Calculated properties

When Au2MnSiO4 (space group Pc) is calculated with PBE+U, the a is 5.956 Å, the b lattice parameter is 6.528 Å, the cell parameter along the c axis is 8.542 Å and the conventional-cell β is 131.1 deg. We ran r²SCAN on Ti₂HfCN₂ (space group I4/mmm) (uniaxial strain ∥ [001]: -3%) and found that its a is 3.142 Å, its cell parameter along the c axis is 12.60 Å, its theoretical density is 8.389 g/cm³, its average nearest-neighbor distance ⟨d_NN⟩ is 2.058 Å, its minimum first-shell coordination distance d_min of Ti is 2.015 Å and its distance from Ti to its farthest first-shell neighbor is 2.222 Å. When Zr₃TiO₈ (space group C222) (biaxial ε_∥ = -2.25%, (100) plane) is calculated with GGA-PBEsol, the a is 5.724 Å, the b lattice parameter is 10.19 Å, the cell parameter along the c axis is 5.452 Å, the theoretical density is 4.694 g/cm³, the average nearest-neighbor distance ⟨d_NN⟩ is 2.002 Å and the minimum first-shell coordination distance d_min of Ti is 1.955 Å. We ran GGA-PBEsol on InGaAlAs₃ (space group Imm2) and found that its a is 4.098 Å, its b lattice parameter is 4.106 Å, its cell parameter along the c axis is 17.47 Å, its theoretical density is 4.930 g/cm³ and its average nearest-neighbor distance ⟨d_NN⟩ is 2.491 Å.